Simulation summary

compound, case, theory, remark, result
"CH3CHCH2(ads) → CH3CHCH(ads) + H(ads) on CoSi2(111) (Si termination, Si precoverage 16.1 nm⁻²)", 1.12 nm² cell, r2SCAN+rVV10//rev-vdW-DF2, "the same calculation in rev-vdW-DF2 missed its lab check on clean surfaces' barriers; the barrier may be too high, as the path starts above the reactants' lowest state", "forward activation barrier from the adsorbed reactant 1.79 eV; activation energy of the reverse reaction from the separately adsorbed products 1.45 eV; ETS − E(gas-phase reactant) 0.29 eV; ΔEa,app (covered − clean), with gas-phase reference states 0.51 eV"
HCOOH* dissociation to HCO* + OH* on Rh(111) with 1.9 acac/nm² preadsorbed, "1.57 nm² cell, acac: acetylacetonate", optB88-vdW//rev-vdW-DF2, the same calculation in rev-vdW-DF2 missed its lab check on clean surfaces' barriers, forward activation barrier from the adsorbed reactant 0.37 eV; activation energy of the reverse reaction from the separately adsorbed products 0.41 eV
splitting of surface-bound SiH3CH3 into adsorbed SiH2CH3 and one hydrogen adatom on the silicon-terminated (112) face of tetragonal MoSi2 precovered with 16.9 fluorine atoms per square nanometer, 1.24 nm² cell, optB88-vdW//rev-vdW-DF2, "the same calculation in rev-vdW-DF2 missed its lab check on clean surfaces' barriers; the surface itself rearranges; the layer has a lower arrangement that the search missed; the layer rearranges into a higher form than its reference, and a lower one may exist; may include a further rebuilding of the surface; only an estimate, as no saddle converged", forward activation barrier from the adsorbed reactant 1.41 eV
surface reaction Al(CH3)3Br* → Al(CH3)2Br* + CH3* over Al-terminated D0_23-ZrAl3(110), -, r2SCAN+rVV10//rev-vdW-DF2, the same calculation in rev-vdW-DF2 missed its lab check; further bonds break past the saddle, forward activation barrier from the adsorbed reactant 0.39 eV
decomposition of adsorbed CHC(C)CC to adsorbed CCCC and adsorbed CH on Al/Ru-terminated RuAl(110), -, rev-vdW-DF2, this method missed its lab check, forward activation barrier from the adsorbed reactant 0.38 eV
on-surface decomposition of Al(CH3CH(CH2)CH3)3Cl* to Al(CH3CH(CH2)CH3)3* and Cl* on Al/Cu-terminated η2-CuAl(001) (b < c < a convention), -, RPBE//rev-vdW-DF2, -, forward activation barrier from the adsorbed reactant 0.58 eV
elementary step CH3CH2I(ad) → CH2CH2I(ad) + H(ad) on acac-modified Ru(0001) (ligand density 2.5 nm⁻²), "1.59 nm² cell, acac: acetylacetonate", rev-vdW-DF2, "this method missed its lab check on clean surfaces' barriers; the barrier may be too high, as the path starts above the reactants' lowest state", forward activation barrier from the adsorbed reactant 2.22 eV; ETS − E(gas-phase reactant) 0.61 eV
Ir(acac)(CO)2* → Ir(CO)2* + acac* on Ir(111) with 5.0 O per nm² preadsorbed, "1.61 nm² cell, acac: acetylacetonate", RPBE//rev-vdW-DF2, "only an estimate, as no saddle converged", "forward activation barrier from the adsorbed reactant 1.16 eV; ETS − E(gas-phase reactant) 0.86 eV; ΔEa,app (covered − clean), with gas-phase reference states 0.35 eV"
the reaction Ni(iPr-dad)2* → Ni(iPr-dad)* + iPr-dad* on Al-terminated NiAl(100), "iPr-dad: 1,4-diisopropyl-1,4-diazabutadiene", rev-vdW-DF2, "this method missed its lab check; the path may rise further; only an estimate, as no saddle converged", forward activation barrier from the adsorbed reactant 0.09 eV; ETS − E(gas-phase reactant) -2.55 eV
surface reaction HCOOH(ads) → HCOO(ads) + H(ads) on Cp-covered Mo(321) (2.4 Cp nm⁻²), 1.67 nm² cell, rev-vdW-DF2, this method missed its lab check on clean surfaces' barriers; the layer has a lower arrangement that the search missed, forward activation barrier from the adsorbed reactant 0.27 eV; activation energy of the reverse reaction from the separately adsorbed products 1.59 eV
CH2C(O)CHCHCHC* → CH2C(O)CCHCHC* + H* on Pt(111), -, rev-vdW-DF2, this method missed its lab check, forward activation barrier from the adsorbed reactant 0.78 eV
SiFN(CH3)2* dissociation to N(CH3)2* and SiF* on the mixed Ni/Si termination of NiSi(010) (b < a < c setting), -, optB88-vdW//rev-vdW-DF2, the same calculation in rev-vdW-DF2 missed its lab check, forward activation barrier from the adsorbed reactant 0.30 eV
the reaction Hf(NH2)F* → Hf(NH)F* + H* on Hf/N-terminated HfN(100), -, r2SCAN+rVV10//rev-vdW-DF2, "the same calculation in rev-vdW-DF2 missed its lab check; the barrier may be too low, as DFT didn't follow the whole path", forward activation barrier from the adsorbed reactant 0.87 eV
reaction AlH(CH3)2* → AlH(CH3)* + CH3* on Al-terminated Al3Ti(110) precovered with 3.6 N(CH3)2 per nm², 1.4 nm² cell, r2SCAN+rVV10//rev-vdW-DF2, "the same calculation in rev-vdW-DF2 missed its lab check on clean surfaces' barriers; the layer rearranges into a higher form than its reference, and a lower one may exist; an adsorbed state may be short-lived; it may split as it lands; the saddle has no imaginary mode on a rigid slab; the top lies below the separated reactants or products", forward activation barrier from the adsorbed reactant -0.02 eV
reaction SiIOCH3* → SiOCH3* + I* on Si-terminated ZrSi2(021) (axes c < a < b), -, rev-vdW-DF2, this method missed its lab check, forward activation barrier from the adsorbed reactant 0.18 eV
the reaction Cu(acac)* → Cu(CH3C(O)CHC(CH2)O)* + H* on Al/Cu-terminated θ-CuAl2(101), acac: acetylacetonate, RPBE//rev-vdW-DF2, -, forward activation barrier from the adsorbed reactant 1.57 eV